{"compound": "Al3Co8CuTa4", "space_group": "#221", "method": "PBEsol+DMFT at 600 K with a fixed double counting", "percentage of magnetic-ion-derived states at the poorer edge of the DMFT gap Eg, reported as 0 if Eg is zero or set by a wide band [%]": 0.00}
{"compound": "Cu2O5Ti", "space_group": "#11", "method": "r2SCAN meta-GGA", "calculated bandgap [eV]": 0.07}
{"compound": "SiO2", "space_group": "Pnma", "method": "r2SCAN meta-GGA", "B0 [GPa]": 217, "observed": "SiO2 (amorphous, fused silica): bulk modulus 36.6 GPa"}
{"compound": "MnNbO4", "space_group": "I41md", "method": "r²SCAN+U", "magnetic moment [μB per atom]": 0.00}
{"compound": "CaO6Ti2Y", "space_group": "#7", "method": "r²SCAN+U", "calculated density [g/cc]": 4.67, "E_hull (compound itself excluded from the hull) [meV/atom]": 1}
{"compound": "ErYO2(SeO4)", "space_group": "P21/c", "method": "r²SCAN+rVV10", "calculated density [g/cc]": 6.02, "E_hull (compound itself excluded from the hull) [meV/atom]": 36}
{"compound": "Co3MnO4", "space_group": "Pmn21", "method": "r²SCAN+U", "modulus of rigidity [GPa]": 34, "elastic modulus [GPa]": 93}
{"compound": "AuSbSr", "space_group": "#194", "method": "r²SCAN+rVV10", "B0 [GPa]": 57}